Crystal	Symmetry	Method	Interband ε2 (0.5 eV)	Interband ε2 (0.75 eV)	Interband ε2 (1 eV)	Interband ε2 (1.25 eV)	Interband ε2 (1.5 eV)	Interband ε2 (2 eV)
Ti2NiAs	P21/m, #11	DFT-r2SCAN	64	52	28	20	22	20